DFT results

Formula  Functional  Nearest-neighbor W distance at the saddle point of the minimum-barrier hop [Å]  z<sub>TS</sub> − z<sub>top</sub>(clean) for the lowest-barrier hop [Å]  Bader partial charge at the lowest-barrier hop's transition state [e]  abs(m<sub>s</sub>) of the adatom from Hirshfeld partitioning, saddle point of the lowest-barrier hop [μ_B]
a single Ni adatom on W(110) under 3% of biaxial tension  r2SCAN+rVV10  2.34  1.81  -0.36  0.00